| Formula | Case | Method | Remark | Isotropic ⁷³Ge hyperfine constant [MHz] | Anisotropic ⁷³Ge hyperfine coupling constant b (A∥ = a + 2b) [MHz] |
|---|---|---|---|---|---|
| α-germanium | F–vacancy complex (F_i–V_Ge), at the measured lattice, charge -2, spin 1/2, about C1 symmetry, nucleus: Ge with 3 Ge at 2.46 to 2.52 Å and 1 F at 2.60 Å, with the most spin | r2SCAN on HSE06 geometries | probably depends on the cell's size; sensitive to the k-mesh; the isotropic part lacks core polarization | -208 | -9.06 |